Simulation summary

We ran HSE06 on r²SCAN geometries on an O atom (bonded to 3 Ga; 3.41 Å from the defect) at an O vacancy (charge 0; the missing O was bonded to 2 Ga and 1 Zn; nearest metals Ga at 1.6 Å, Ga at 1.6 Å, Zn at 2.3 Å, Ga at 2.9 Å and Ga at 3.2 Å) in amorphous gallium zinc oxide with an atomic Ga:Zn ratio of 5:1 (remark: such values missed their lab check; a learned potential made the glass) and found that its ¹⁷O quadrupolar coupling constant C_Q is 4.56 MHz.
We ran PBE0-D3(BJ)/SMD//B3LYP-D4 on Si-O bond breaking by H2O in the water-solvated Si(OH)2F-OSi(OH)3 cluster model of SiO2 (in neat water with 4 additional explicit waters, associative route) (remark: this method missed its lab check) and found that its Gibbs free energy of activation ΔG‡ at 25 °C for the greatest climb from the reactants or any previously reached minimum is 55.6 kJ mol⁻¹ and its log10 k (Eyring, per bond, k in s⁻¹, 25 °C, pure water) is 3.1.
When a C atom (bonded to 3 H and N; C-N 1.45 Å; one of 3 alike) of intact adsorbed Hf(NEtMe)4 on am-SiO2 with a surface F concentration of 4.1 at./nm² (surface coverage 0.69 nm⁻²) is calculated with r²SCAN+rVV10 (remark: one small patch, and a learned potential made the glass; the surface is metastable, as it has a lower form), the d_min(C–H) is 1.09 Å, the distance from C to its farthest bonded H neighbor is 1.10 Å and the height along the surface normal, measured from the adsorbate-free slab's topmost heavy atom is 4.1 Å.
When an O atom (of a hydroxyl; neighbours Ga at 1.96 Å (which has 5 O), Ga at 2.09 Å (5 O), In at 2.19 Å (6 O); H at 0.989 Å; 0.99 Å from the defect) at interstitial H (charge +1; as a hydroxyl; nearest metals Ga at 2.6 Å, Ga at 2.6 Å, In at 2.7 Å, Zn at 2.8 Å and Ga at 2.8 Å) in amorphous indium gallium zinc oxide with an atomic ratio of In:Ga:Zn = 2:3:1 is calculated with LAK ΔSCF on r²SCAN geometries (remark: a learned potential made the glass; includes a lasting rearrangement of the glass; without the cell's charged background, about 0.2 eV higher per unit of positive charge), the O 1s XPS binding energy shift vs. the mean over O atoms in the defect-free film is 1.34 eV.
When one impact of a neutral 25 eV H atom on rearranged form of amorphous Al2O3 with F (incident along the normal, on a line that passes 1.32 Å from F 0.7 Å above the top and 1.45 Å from Al 0.5 Å below the top, slab at 0 K, depths below the host's highest atom, negative above it) is calculated with r²SCAN molecular dynamics (remark: one trajectory, not a mean; a learned potential made the glass), the distance from the projectile to the nearest atom at 0.1 fs is 2.85 Å, the distance from the projectile to the nearest atom at 1 fs is 2.31 Å, the distance from the projectile to the nearest atom at 2 fs is 1.83 Å, the distance from the projectile to the nearest atom at 2.9 fs is 1.47 Å, the distance from the projectile to the nearest atom at 3.8 fs is 1.35 Å and the distance from the projectile to the nearest atom at 4.7 fs is 1.48 Å.
We ran HSE06 on r²SCAN geometries on a Ga atom (neighbours O at 1.81, 1.88 and 2.11 Å; H at 1.63 Å; nearest metal Ga at 2.63 Å; 1.62 Å from the defect) at an O vacancy holding one H (charge 0; as H on metal; the missing O was bonded to 3 Ga; nearest metals Ga at 1.6 Å, Ga at 1.9 Å, Ga at 2.3 Å, In at 3.3 Å and In at 3.7 Å) in amorphous indium gallium oxide with an atomic In:Ga ratio of 1:2 (remark: not checked against measurements; a learned potential made the glass; it may ionize in a larger cell; this method's Ga and In couplings were 30 to 70% too small in two measured radicals; the isotropic part lacks core polarization; this form is never the stable one in HSE06) and found that its isotropic component of the ⁶⁹Ga hyperfine coupling tensor is 266 MHz, its gallium-69 principal hyperfine value of least magnitude is 229 MHz, its ⁶⁹Ga HFC tensor principal value of intermediate magnitude is 233 MHz and its ⁶⁹Ga hyperfine coupling Azz (largest-magnitude principal value) is 336 MHz.
We ran PBEsol on HSE06 geometries on a pair made of a titanium-for-aluminum substitution and a calcium-for-aluminum substitution in 2H-AlN (charge -1, spin 1/2, about Cs symmetry, nucleus: Ca with 5 N at 2.18 to 2.93 Å, part of the defect, 3.11 Å from the atom with the most spin) and found that its ⁴³Ca nuclear quadrupole coupling constant is -2.21 MHz and its net spin within the atom's Voronoi cell is 0.009 electrons.
We ran LAK on r²SCAN geometries on an In atom (bonded to 6 O at 2.11 to 2.58 Å) in amorphous In2O3 (non-defective cell, melt-quench realization 5) (remark: such values missed their lab check, which had only other elements; a learned potential made the glass) and found that its ¹¹⁵In C_Q is 214 MHz.
We ran transition-state theory on r²SCAN+rVV10 on a single Co adatom on Mo(110) with Cu in a quarter of its top layer (remark: not checked against measurements; a lower route may have been missed; functionals disagree on its spin; the added element's arrangement is assumed; the prefactor is assumed, and may be tenfold off) and found that its rate constant kex(25 °C) per path for exchange with a surface atom is 0.00025 s⁻¹, its rate constant kex(100 °C) per path for exchange with a surface atom is 0.62 s⁻¹, its rate constant kex(250 °C) per path for exchange with a surface atom is 4900 s⁻¹ and its rate constant kex(400 °C) per path for exchange with a surface atom is 770000 s⁻¹.
When the CuI* dissociation step to Cu* + I* on θ-phase CuAl2(001), Al termination, 6.8 CH3 per nm² precoverage (slab area 1.46 × 10⁻¹⁴ cm² per cell) is calculated with RPBE//rev-vdW-DF2 (remark: this method puts whole depositions too far uphill; the surface itself rearranges; the layer rearranges into a higher form than its reference, and a lower one may exist; an adsorbed atom has sunk below the surface), the reaction energy E_rxn, non-interacting separate adsorbates is 0.17 eV.
When an O atom (bonded to 4 In; 3.09 Å from the defect) at interstitial H (charge -1; as a hydroxyl; nearest metals In at 2.7 Å, In at 2.7 Å, In at 2.9 Å, In at 3.3 Å and In at 3.3 Å) in amorphous indium zinc oxide with an atomic In:Zn ratio of 5:1 is calculated with r²SCAN (remark: such values missed their lab check; a learned potential made the glass; metals trap two of the electrons, and in HSE06 such forms are almost never as stable as charge +1; includes a lasting rearrangement of the glass), the ¹⁷O quadrupolar coupling constant C_Q is 2.46 MHz and the EFG tensor asymmetry is 0.53.
We ran HSE on a pair made of an iron-for-gallium substitution and a carbon-for-oxygen substitution in monoclinic Ga2O3 (charge +3, spin 2, on the Ga site with 6 O at a mean 2.00 Å and the O site with 3 Ga at a mean 1.87 Å, about Cs symmetry, nucleus: O with 3 Ga at 1.93 to 2.03 Å and 1 Fe at 1.97 Å, 1.97 Å from the atom with the most spin, mean of 2 alike) and found that its ¹⁷O principal hyperfine coupling constant (smallest in magnitude) is -5.83 MHz, its ¹⁷O A-tensor eigenvalue of intermediate magnitude is -7.38 MHz, its ¹⁷O HFC principal value Aii (greatest in magnitude) is -11.3 MHz and its core spin-polarisation contribution to A_iso(¹⁷O) is 1.97 MHz.
When plasma-free ALD of Rh metal on Rh(211) with [RhCl(CO)2]2 and B2H6 (doses: 10 Pa for 2 s then 100 Pa for 10 s, with 5 s purges) is calculated with a mean-field microkinetic model on optB88-vdW//rev-vdW-DF2 (worse than guessing on published processes) (remark: this model missed its lab check; every site acts as a step edge in the model; the model has no sink for the precursor's carbon, so any that stays limits growth; saturation is unsure, as dense layers rebuild the surface; unlimited, CVD-like growth from an endless supply of gas), the net Rh GPC at 300 °C is 150 atoms/nm² and the net Rh GPC at 400 °C is 2100 atoms/nm².
We ran r²SCAN on Si on As's site next to Sn on Ga's site in zinc-blende GaAs (F-43m) (charge 0, atom: Sn with 1 Si at 2.53 Å and 3 As at 2.61 Å, part of the defect) and found that its ground-state partial charge on tin from Bader analysis is 0.61 e.
When BeSe (#216) (tensile loading in the [111] direction, uniaxial stress state) is calculated with RPBE (remark: not checked against measurements), the engineering strain at the peak of the tensile stress–strain curve is 12.5 %.
When the Cl adatom on CH3-precovered, Si-terminated TaSi2(10-12) (7.9 CH3 per nm²) (slab area 1.53 × 10⁻¹⁴ cm² per cell) is calculated with optB88-vdW//rev-vdW-DF2 (remark: the same calculation in rev-vdW-DF2 missed its lab check on clean surfaces; the surface itself rearranges; the layer has a lower arrangement that the search missed), the adsorption energy ΔE_ads (exothermic negative) is -3.71 eV and the shift in adsorption energy vs. the clean surface (positive if weaker) is -0.14 eV.